DFT results

Q: What does LDA give for the (1 0 0) intermetallic Zr2ZnIn surface (space group I4/mmm) (10.8 Å film)?
A: The average DOS within approximately ±0.2 eV of the Fermi level is 1.046 states/eV per atom.

Task: estimate the r²SCAN result for a neutral vacancy on the titanium sublattice (VTi) (next to 3 C and 3 N) in C2Cr2N3Ti3 (space group R-3m) (40-atom cell).
Answer: average DOS within approximately ±0.4 eV of the Fermi level 0.338 states/eV per atom, spin polarization around the Fermi energy 42.94 %, net spin magnetic moment per cell 20.02 μ_B and highest spin moment of any atom 2.377 μ_B

Task: estimate the PBEsol result for a neutral Mg-on-Ta antisite (next to 12 Fe, 1 Mg and 3 Ta) in MgTa3Fe8 (space group P3m1) (36-atom cell, from the pure elements) (remark: doubtful: the cells may be in different spin or electronic states, so their differences needn't come from the stated change).
Answer: energy of formation 1.22 eV

Task: estimate the HISS result for a barium dopant on a strontium site (BaSr) in strontium oxide SrO2 (space group Cmcm) (6.25% Ba).
Answer: calculated max. energy gap near EF 5.369 eV and calculated E_gap (HOMO-LUMO) 5.369 eV